Computed values

formula; system; functional; remark; net Ni growth per cycle (100 °C) [atoms/nm²]
thermal ALD of Ni on Ni(111) from Ni(EtCp)2, then O2, then NH3; doses: 10 Pa for 2 s then 100 Pa for 10 s then 100 Pa for 10 s, with 5 s purges; a mean-field microkinetic model on rev-vdW-DF2 (worse than guessing on published processes); "this model missed its lab check; may miss an oxide, with no Hubbard U; the model has no sink for the precursor's carbon, so any that stays limits growth; saturation is unsure, as dense layers rebuild the surface; no growth of Ni, with solid C favoured; that may be false, as this functional puts deposition too far uphill"; 0.00